elementary step *Ru(acac)2 → *Ru(acac) + *acac on the Ru(10-11) facet, acac: acetylacetonate / RPBE//rev-vdW-DF2 (remark: no saddle, and the path may rise further) / E<sub>a</sub> along the proposed path (from the adsorbed reactant): 0.79 eV